formula & space group & system & theory & lowest optical phonon at the zone centre (negative if imaginary) [cm⁻¹] \\
\hline
β-Bi$_{2}$Ti$_{4}$O$_{11}$ & - & (001)-plane biaxial strain: -1% & HSE06 & -56.03 \\
Sr$_{3}$Zn$_{3}$BiAs$_{2}$H$_{3}$ & R3, no. 146 & P = 10 GPa & PET-OMat-S (machine-learned potential) & 74.82 \\
tantalum iridium silicide (TaIrSi) & F$\bar{4}$3m, no. 216 & - & PET-MAD-S 1.6 (machine-learned potential) & 203.1 \\
MgCoGe & P4/nmm & -0.75% biaxial strain in the (001) plane & optPBE-vdW & 137.5 \\